Computed values

the gas-phase reaction Cu(OMe) → CuH + HCHO was studied in transition-state theory on ωB97M-V//PBE0-D3(BJ) (remark: not checked against measurements), where its log10 of the high-pressure-limit rate constant in s⁻¹ at 200 °C equals 1.0, its log10 of the high-pressure-limit rate constant in s⁻¹ at 300 °C equals 3.1 and its log10 of the high-pressure-limit rate constant in s⁻¹ at 400 °C equals 4.6. the aqueous F⁻ etch step on SiN_x (cage cluster Si₄(NH)₆, Si-N bond broken at corner SiH-NH, other corners H-passivated) (3 further explicit waters, etchant at 1 mol/L, associative path) was studied in ωB97M-V/SMD//B3LYP-D4 (remark: this method missed its lab check; ωB97M-V's Si-N barriers are far below those from measured etch rates), where its activation free energy at 25 °C (largest rise from the reactants or any earlier minimum) equals 53.1 kJ/mol, its log10 of the per-bond transition state theory rate in s⁻¹ at 25 °C in 1 M etchant equals 3.5 and its log10 of the bimolecular Eyring rate constant per bond (L mol⁻¹ s⁻¹, 25 °C, dilute limit) equals 3.5. SiI₂OC(CH₃)(CHC(CH₃)(O))* → SiIOC(CH₃)(CHC(CH₃)(O))* + I* on Si-terminated CoSi₂(111) was studied in harmonic transition-state theory on r2SCAN+rVV10//rev-vdW-DF2 (remark: the same calculation in rev-vdW-DF2 missed its lab check on barriers), where its log10 k_fwd (s⁻¹) at 200 °C equals 12.2, its log10 k_fwd (s⁻¹) at 300 °C equals 12.2, its log10 k_fwd (s⁻¹) at 400 °C equals 12.2 and its log₁₀(k_−1/s⁻¹), reverse step, per site with θ = 1 for each reacting adsorbate, T = 300 °C equals 9.1. Within rev-vdW-DF2, MoCl5 [P-1] (remark: not checked against measurements; has imaginary modes; open d shells are described poorly without a U) is found to have a harmonic formation enthalpy at 298 K relative to solid Mo and gaseous Cl₂ at 1 bar of -0.974 eV/atom. Within DFT-HSE06, wurtzite-structure Al₀.₇₅Sc₀.₂₅N with 4.17% of its cation sites occupied by Y (stress-free, one quasi-random Al34Sc12Y2N48 cell, single domain) (remark: not checked against measurements) is found to have an elastic stiffness constant C11 of 316 GPa, an elastic stiffness constant C12 of 146 GPa, an elastic stiffness constant C13 of 129 GPa, an elastic stiffness constant C33 of 237 GPa and an elastic stiffness constant C44 of 102 GPa. layered hexagonal GaN alloyed with Ca and Si (12.5% and 12.5% of the cation sublattice, respectively), flat layers imposed (stress-free, one quasi-random Ga36Ca6Si6N48 cell) was studied in r2SCAN+rVV10, where its mean Bader net atomic charge on gallium equals 1.68 e, its mean Bader net atomic charge on silicon equals 3.10 e, its mean Bader net atomic charge on calcium equals 1.43 e and its mean Bader net atomic charge on nitrogen equals -1.82 e. orthorhombic Pca2_1 Hf₀.₅Zr₀.₅O₂ doped with Sn on 6.25% of the cation sites, with uncompensated vacancies on 1.56% of the O sites (stress-free, one quasi-random Hf15Zr15Sn2O63 cell) was studied in r2SCAN+rVV10 (remark: not checked against measurements), where its VRH bulk modulus equals 200 GPa and its Hill-averaged shear modulus equals 107 GPa. Within RPBE//rev-vdW-DF2, the reaction Al(C2H5)2(EtCp)* → Al(C2H5)2* + (EtCp)* on Al-terminated RuAl(100) (remark: no saddle, and the path may rise further) is found to have a ΔE_max of the proposed path vs. adsorbed reactant of 0.00 eV and an apparent barrier along the proposed path, referenced to the gas-phase reactant of 0.10 eV. Within a collision-limit estimate on ωB97M(2)//PBE0-D3(BJ), the gas-phase reaction GeH3(NiPr2) → GeH3 + NiPr2 (remark: not checked against measurements) is found to have a log10 of the upper limit to the high-pressure-limit rate constant (s⁻¹) at 200 °C of -13.4, a log10 of the upper limit to the high-pressure-limit rate constant (s⁻¹) at 300 °C of -7.8 and a log10 of the upper limit to the high-pressure-limit rate constant (s⁻¹) at 400 °C of -3.9. Within PBEsol + transition-state theory with r2SCAN vibrations, a single Hf vacancy at the mixed Al/Hf-terminated HfAl(001) surface (CrB type) (ideal cut) (remark: the same calculation in r2SCAN missed its lab check on pure metals' adatoms; its lowest form is Al vacancy plus Al on Hf's site; this ideal face wouldn't be stable in equilibrium) is found to have a base-10 logarithm of the defect diffusion coefficient (cm²/s) parallel to [100] at 300 °C of -16.4, a log10(δD_s / cm³ s⁻¹) at 100 °C along [100], stoichiometric crystal of -41.3, a log10(δD_s / cm³ s⁻¹) at 300 °C along [100], stoichiometric crystal of -30.0 and a log10(δD_s / cm³ s⁻¹) at 400 °C along [100], stoichiometric crystal of -26.8. TaI₅ + SiH₄ → Ta(SiH₃)I₄ + HI (silylation, gas phase) was studied in PW6B95-D3(BJ)//ωB97X-D3(BJ) (remark: not checked against measurements), where its ΔH_rxn at 298 K equals 102.4 kJ/mol. C-covered fcc Ir(100), 7.6 C atoms nm⁻², random deposition followed by annealing (mean of 2 samples, 118 Å² surface cell) was studied in r2SCAN + Boltzmann transport (remark: this method missed its lab check), where its diffuse scattering fraction 1 - p (0 for specular scattering) equals 0.687 and its thickness-normalized surface resistivity contribution, Δρ·t per surface, thick film equals 5.09 μΩ cm nm. Cu(hfac)2 adsorbed on Al-terminated θ-CuAl2(001) precovered with 1.6 CH3CH(CH2)CH3 per nm² (1.83 nm² cell, hfac: hexafluoroacetylacetonate) was studied in rev-vdW-DF2 (remark: the surface itself rearranges; an adsorbed state may be short-lived; it may split as it lands; the layer has a lower arrangement that the search missed), where its net Bader charge of the adsorbate equals -5.09 e, its adsorption-induced work function change equals 0.50 eV and its highest-frequency harmonic mode of the adsorbate equals 3098 cm-1. Within r2SCAN+rVV10, Pca2₁ ZrO₂ with In on 3.12% and Nb on 3.12% of the cation sites (stress-free, one quasi-random Zr30InNbO64 cell, single domain, axis 1 the long one and 3 along the polarization as counted from fluorite) (remark: not checked against measurements) is found to have a piezoelectric stress coefficient e33 of -1.69 C m⁻², a piezoelectric stress coefficient e31 of -1.91 C m⁻², a piezoelectric stress coefficient e32 of -1.95 C m⁻², a piezoelectric stress coefficient e15 of -0.28 C m⁻² and a piezoelectric stress coefficient e24 of 0.74 C m⁻². Within r2SCAN+rVV10, a slab model of the orthorhombic Pca21 HfO₂ (011) surface (free-standing, 12 cation layers) (polar axis c, with 3 H2O taken up on each face and 1 × (H⁺ taken off on the positive face and H⁺ added on the negative face) per 37 Å² cell) (remark: not checked against measurements; some molecules are loosely bound and turn easily; sensitive to the arrangement of H; the k-mesh can miss a band edge) is found to have an ionisation potential at the positive polar surface of 6.50 eV, an ionisation potential at the negatively polarised face of 6.41 eV, an EA (positive polar face) of 1.67 eV, a depth of the conduction band minimum below the vacuum level of the negative polar face of 1.58 eV and a calculated Eg (counting any surface states) of 4.83 eV. Within DD-PBE0 on HSE06 geometries, Sn on Si's site next to interstitial H in diamond cubic Si [Fd-3m] (charge 0, spin 1/2, about C3v symmetry, nucleus: Si with 4 Si at 2.35 to 2.36 Å, 6.02 Å from the atom with the most spin, mean of 3 alike) (remark: this charge is never the stable one; sensitive to the k-mesh; rough, as it's sensitive to the k-mesh; the isotropic part lacks core polarization) is found to have an isotropic HFCC of ²⁹Si of -5.97 MHz and an anisotropic HF interaction constant b for ²⁹Si (defined by A∥ = a + 2b) of -1.56 MHz. Within ωB97M-V/SMD//B3LYP-D4, the second transition state in the aqueous cleavage of the Si-Si bond of Si(BH3⁻)(SiH3)(OH)-SiH3 (a cluster model of silicon with boron) by HF (3 further explicit waters, etchant at 1 mol/L, direct path with no adduct; at this point: 2 H transfers) is found to have a central Si atomic charge (IAO) of 1.22 e and an intrinsic atomic orbital (IAO) charge of the departing silicon of -0.08 e. Within r2SCAN-D4//ωB97X-D3(BJ), gaseous Fe(O2CH)2⁺ (sextet, cation of: bis(formato)iron) is found to have an E_elec(S = 3/2) − E_elec(S = 5/2) of 0.28 eV. Within B2GP-PLYP-D3(BJ)//ωB97X-D3(BJ), gaseous GaFCl2 (name: dichlorofluorogallium) (remark: not checked against measurements) is found to have an adiabatic ionisation energy of 11.69 eV, an EA (vertical) of 0.49 eV, an adiabatic electron affinity (EA_a) of 1.85 eV and a vertical detachment energy of the anion of 3.19 eV. The reaction [C5H14NSi]* + Ru(EtCp)(NC4H4) → EtCp* + [C5H14NSi]Ru(NC4H4)* (Ru(EtCp)(NC4H4) = (ethylcyclopentadienyl)(pyrrolyl)ruthenium) at a full inhibitor layer of (dimethylamino)trimethylsilane (bound by SiMe3(NMe2) → SiC5H14N* + ½ H2; 1.9 per nm²) on pristine Ru(0001) (1.57 nm² cell, gas at 10 Pa) was studied in transition-state theory on rev-vdW-DF2//r2SCAN+rVV10 (remark: not checked against measurements; from a constrained structure, not a true saddle; the final products' energy is unknown; with estimated vibrations), where its log10 of the net rate per site in s⁻¹ at 150 °C, ignoring competing reactions equals -53.4, its log10 of the net rate per site in s⁻¹ at 250 °C, ignoring competing reactions equals -43.3 and its log10 of the net rate per site in s⁻¹ at 350 °C, ignoring competing reactions equals -36.4. the gas-phase reaction BiCl3 + HF → BiFCl2 + HCl was studied in transition-state theory on ωB97M(2)//PBE0-D3(BJ) (remark: not checked against measurements; the barrier from the reactants' complex may be much higher), where its lg(k′/s⁻¹) at 200 °C and 100 Pa coreactant partial pressure, pseudo-first-order equals -1.5, its lg(k′/s⁻¹) at 300 °C and 100 Pa coreactant partial pressure, pseudo-first-order equals -0.7 and its lg(k′/s⁻¹) at 400 °C and 100 Pa coreactant partial pressure, pseudo-first-order equals -0.1. Within ωB97X-D3(BJ), gaseous AlMe2(OH)⁻ (doublet, anion of: hydroxodimethylaluminium) (remark: the ion is at best metastable) is found to have a r(Al-C) (center to ligand) of 2.000 Å, a r(Al-O) of 1.774 Å, a C–Al–C angle of 112 degrees, a smallest C–Al–O bond angle of 109 degrees and a maximum C–Al–O valence angle of 113 degrees. wurtzite-structure Al₀.₇₅Sc₀.₂₅N with 16.7% of its cation sites occupied by In (stress-free, one quasi-random Al28Sc12In8N48 cell, single domain) was studied in DFT (LDA) (remark: the same calculation in r2SCAN+rVV10 missed its lab check), where its piezoelectric strain constant d33 equals 15.4 pm/V, its piezoelectric strain constant d31 equals -6.1 pm/V, its piezoelectric strain constant d15 equals -4.0 pm/V and its effective d33,f of a film clamped by its substrate, along c equals 8.76 pm/V. Within HSE06 (relaxed in HSE06), molecular H₂ at an interstitial site in a-In-Ga-O (In:Ga atomic ratio 1:5) (remark: a learned potential made the glass; not checked against measurements) is found to have a standard deviation of the lowest single-hop H₂ migration barrier over void-adjacent sites in charge state 0 of 0.36 eV and a standard deviation across sites next to voids of the minimum single-hop activation energy for H₂ → M–H + OH (q = 0) of 0.22 eV. Within PBE0-D3(BJ)//ωB97X-D3(BJ), the gas-phase dissociative ionization e⁻ + S(OH)(OiPr) → S(OiPr)⁺ + OH + 2 e⁻ (remark: not checked against measurements) is found to have a thermodynamic energy threshold E_thr at 0 K of 11.38 eV. Within PBEsol ΔSCF on r2SCAN+rVV10 geometries, a C atom (bonded to 3 H and C) of intact adsorbed acetic acid on bare AlN (101̄0) substrate (coverage 1.08 per nm²) (remark: its lab check passed, but had no case like this; at best metastable, as a reacted form is lower) is found to have a C 1s core-electron binding energy (CEBE) from the adsorbate-free substrate's vacuum level on a scale anchored to one measured line of 288.89 eV. Within DFT-r2SCAN, interstitial H in amorphous InGaZnO4 of low density (4.75 g/cm³) (168-atom sample no. 5, Fermi level at the conduction band minimum, against ½H2) (remark: a learned potential made the glass; not checked against measurements) is found to have a minimum formation energy among the sites for charge +1 of -1.01 eV, a minimum E_form over sites (q = -1, non-hydride structures omitted at q = -1) of 0.18 eV and an E_form at the most stable site (OH beside 2 trapped e⁻, q = -1) of 0.08 eV. Within PBEsol + non-self-consistent spin-orbit coupling on rescaled r2SCAN geometries, a freestanding 0.68-nm-thick (110)-oriented thin film of WSi₂ [I4/mmm] (3 atomic layers, 300 K, current along [1-10]) (remark: not checked against measurements) is found to have a Sharvin conductance per unit width with EF shifted by -0.2 eV of 7.40 G₀/nm, a Sharvin conductance per unit width with EF shifted by -0.1 eV of 7.58 G₀/nm, a Sharvin conductance per unit width with EF shifted by +0.1 eV of 4.49 G₀/nm and a Sharvin conductance per unit width with EF shifted by +0.2 eV of 3.91 G₀/nm. Within DFT-r2SCAN, an O atom (bonded to 1 In and 2 Ga; 3.12 Å from the defect) at an O vacancy (charge 0; the missing O was bonded to 2 In and 1 Ga; nearest metals Ga at 1.5 Å, In at 1.7 Å, In at 2.7 Å, Ga at 3.1 Å and Ga at 3.2 Å) in amorphous oxide of In and Ga in the atomic ratio 1:1 (remark: such values missed their lab check; a learned potential made the glass) is found to have a ¹⁷O NMR quadrupolar coupling parameter C_Q of 4.70 MHz and an EFG asymmetry parameter η of 0.31. Within ωB97M-V//ωB97X-D3(BJ), the gas-phase EI fragmentation pathway BOF + e⁻ → BF + O⁺ + 2e⁻ (remark: not checked against measurements; unsure, as CCSD(T) disagrees) is found to have a thermodynamic energy threshold E_thr at 0 K of 21.14 eV. A C atom (in CH3O3S; bonded to 3 H and S) of the adsorbed product of the step OH* + MeSO3H → O3SMe* + H2O on hydroxylated hexagonal La₂O₃(0001) (10.0 OH/nm²) (coverage 0.83 per nm²) was studied in PBEsol ΔSCF on r2SCAN+rVV10 geometries (remark: not checked against measurements; one of several forms of this termination; the surface is metastable, as it has a lower form; the product may have lower forms; a little less sure, as it converged slowly), where its C 1s BE shift relative to C coordinated to 3 H and one S in methanesulfonic acid (MSA) vapor equals -1.96 eV. Within r2SCAN+rVV10, the reaction [C5H8O2]H* + RuO4 → [C5H8O2]ORuO2(OH)* at a full inhibitor layer of pivalic acid (bound by tBuCOOH + OH* → C5H9O2* + H2O; 0.7 per nm²) on methylated amorphous SiO2 (a model of SiOCH), with 2.8 Si-CH3 and 1.4 OH per nm² (1.45 nm² cell) (remark: one patch of a glass that a learned potential made; the slab may have a lower form) is found to have a transition-state H–O distance (reacting atoms) of 1.11 Å, a transition-state C–O distance (reacting atoms) of 2.28 Å and a transition-state C–H distance (reacting atoms) of 1.49 Å.